Calculated properties

DFT (PBE) predicts that WS3 [P6/mmm] has a density of electronic states g(E) within roughly 0.4 eV on either side of the Fermi level of 0.513 states/eV per atom.

DFT (PBEsol) predicts that BaAl2TiO6 [R32, No. 155] has a ΔH_f of -2.78 eV atom⁻¹.

DFT (PBEsol) gives BaFBr [P4/nmm] (on the lattice of SrFBr) a static dielectric constant ε_0 of 6.6.

DFT (PBEsol) gives MgZnSSe [R3m, No. 160] a min. optical phonon freq. at Γ (imag. as negative) of 66.89 cm^-1.